Computed values

Cl/Si(100) at a coverage of 10.2 atoms/nm² (starting from the clean p(2×2) buckled-dimer surface), one impact of a neutral 50 eV Ar atom, normal incidence, aimed at a point 0.1 Å from the middle of the widest gap between the top atoms, trajectory passing 0.29 Å from Cl 1.1 Å below the top and 0.60 Å from Si 3.0 Å below the top, slab at 0 K, depth measured down from the host's highest atom, negative above it by r2SCAN molecular dynamics (remark: the slab is thin for this impact; one trajectory, not a mean) -> projectile depth position (t = 35.3 fs) 0.36 Å, projectile depth position (t = 52.4 fs) 0.46 Å, projectile depth position (t = 123.2 fs) 0.13 Å, projectile depth position (t = 206.6 fs) -0.74 Å, projectile depth position (t = 290.3 fs) -1.68 Å, projectile depth position (t = 374.3 fs) -2.60 Å